DFT results

hydroxylated monoclinic HfO2(-111) surface (2.3 terminal OH/nm², 2.3 bridging OH/nm²), O atom (in C6H18HfN3O3; bonded to C, O and Hf) of the adsorbed product of the step O-Hf(NMe2)3* + O3 → O-Hf(NMe2)2(NMeCH2-OOOH)* (earlier: Hf(NMe2)4 binds at O-H and loses NMe2 as HNMe2), adsorbed at a surface density of 0.76 × 10¹⁴ per cm² | r2SCAN on r2SCAN+rVV10 geometries (remark: the product may have lower forms; less sure, as electrons probably drifted into a level that the hole pulls down) | Bader charge of O with the core hole (hole charge included): -0.45 e | Bader electron gain ΔN of the adsorbate in response to core ionization (overestimates the transferred charge): 0.19
beta-gallia [C2/m], nitrogen interstitial defect (N_i), charge -1, on the O site with 3 Ga at 1.84 to 1.94 Å, atom: O with 1 N at 1.44 Å and 2 Ga at 1.98 Å, part of the defect | DFT-r2SCAN | ground-state Bader charge of O: -0.91 e
α-cristobalite SiO2(101) with 4.9 Q³ silanols/nm², O atom (in ClH2OSi; bonded to H and Si; accepting an H bond from O, donating an H bond to O) of the adsorbed product of the step O-SiHCl2* + H2O → O-SiHCl(OH)* + HCl (earlier: SiHCl3 binds at O-H and loses Cl as HCl), adsorbed at a surface density of 0.61 × 10¹⁴ per cm² | r2SCAN on r2SCAN+rVV10 geometries (remark: the product may have lower forms) | ground-state Bader charge of O: -1.46 e | Bader charge of O with the core hole (hole charge included): -0.92 e | Bader electron gain ΔN of the adsorbate in response to core ionization (overestimates the transferred charge): 0.14
HfZrO4 [Pc], Au on Hf's site, polar orthorhombic phase, Hf and Zr in alternate (001) planes, charge -1, atom: O with 1 Au at 2.00 Å, 1 Hf at 2.14 Å and 1 Zr at 2.18 Å, 2.0 Å from the defect | DFT-r2SCAN | ground-state Bader charge of O: -1.13 e | Δq_Bader(O) relative to the pristine bulk: 0.19 e
bare Ir(111), O atom (bonded to Mo, and to Ir of the surface) of intact adsorbed MoO2Cl2, coverage 0.98 per nm² | r2SCAN on r2SCAN+rVV10 geometries (remark: partly dissociated, with a bond stretched by over 18%; at best metastable, as a reacted form is lower) | ground-state Bader charge of O: -0.86 e | Bader charge of O with the core hole (hole charge included): -0.64 e | Bader electron gain ΔN of the adsorbate in response to core ionization (overestimates the transferred charge): 0.83
α-aluminium oxide, complex of a substitutional gallium impurity at the aluminum site and an oxygen interstitial (Ga_Al–O_i), defect charge of -2 | DFT-r2SCAN | Bader charge of one O atom 0.3 Å from the defect center: -1.60 e | 2-atom average of the Al net atomic charge (Bader) at 1.7 Å from the defect center: 2.52 e | Bader charge of one O atom 1.8 Å from the defect center: -1.66 e | Bader charge of one Al atom 2.0 Å from the defect center: 2.51 e | Bader charge of one O atom 2.4 Å from the defect center: -1.56 e | Bader charge of one O atom 2.5 Å from the defect center: -1.57 e
diamond-cubic germanium, oxygen on a lattice site (OGe), at the measured lattice, charge 0, atom: O with 2 Ge at 1.85 Å, part of the defect | DFT-r2SCAN | ground-state Bader charge of O: -1.21 e
uncovered (0001) face of ruthenium, O atom (bonded to C, and to Ru of the surface; accepting an H bond from O) of intact adsorbed acetylacetone (enol), adsorbed at a surface density of 0.99 × 10¹⁴ per cm² | r2SCAN on r2SCAN+rVV10 geometries | ground-state Bader charge of O: -1.15 e | Bader charge of O with the core hole (hole charge included): -0.73 e | Bader electron gain ΔN of the adsorbate in response to core ionization (overestimates the transferred charge): 0.72
TiN(001)/monoclinic HfO2(010)/TiN(001) capacitor with excess oxygen (3.7 atoms/nm²), O atom (bonded to 1 H at 0.97 Å, 1 Ti at 2.05 Å and 1 Hf at 2.06 Å; bonded to the added H; 2.0 Å into the monoclinic HfO2(010) from the electrode's outer plane) at interstitial H (2.2 Å into the monoclinic HfO2(010) from the electrode's outer plane) in a stack | DFT-r2SCAN (remark: one small model of the interface) | ground-state Bader charge of O: -1.28 e | change in the atom's electron count on creating its core hole, for bands within about 1 eV of the Fermi level: 0.00
Si(100)(2×1) with 0.5 ML OH and 0.5 ML H paired on each dimer, with OH confined to one side of the row, surface O atom (bonded to H and Si, and to Mo of the adsorbate; donating an H bond to O; level with the adsorbate-free surface's top heavy atom) beside intact adsorbed MoO2Cl2, adsorbed at a surface density of 0.85 × 10¹⁴ per cm² | r2SCAN on r2SCAN+rVV10 geometries (remark: at best metastable, as a reacted form is lower) | ground-state Bader charge of O: -1.43 e | Bader charge of O with the core hole (hole charge included): -0.97 e
TiN(001)/a-HfO2/a-SiO2/TiN(001) with 1.7 nm⁻² of excess O, O atom (bonded to 1 Si at 1.65 Å and 2 Hf at 2.12 to 2.35 Å; bonded to the added Si; 4.4 Å into the amorphous HfO2 from the electrode's outer plane) at Si on Hf's site (3.4 Å into the amorphous HfO2 from the electrode's outer plane) in a stack | DFT-r2SCAN (remark: one small model of the interface; includes a wider rearrangement of the stack) | ground-state Bader charge of O: -1.54 e | change in the atom's electron count on creating its core hole, for bands within about 1 eV of the Fermi level: 0.00
α-stannous oxide [P4/nmm], hydrogen interstitial defect (H_i), defect charge of +1 | DFT-r2SCAN | 3-atom average of the O net atomic charge (Bader) at 3.7 Å from the defect center: -1.31 e | Bader charge of one Sn atom 3.8 Å from the defect center: 1.33 e | Bader charge of one O atom 4.0 Å from the defect center: -1.31 e | Bader charge of one Sn atom 4.1 Å from the defect center: 1.27 e | Bader charge of one O atom 4.4 Å from the defect center: -1.31 e | Bader charge of one O atom 5.1 Å from the defect center: -1.31 e